compound	symmetry	method	highest electromechanical coupling k² in the thickness-shear mode [%]	maximum effective transverse piezoelectric coefficient e31,f [C/m²]	highest piezoelectric harvester figure of merit [GPa]
WMo3Te2Se6	P3m1	r2SCAN+rVV10 and r2SCAN	0.1	0.11	0.07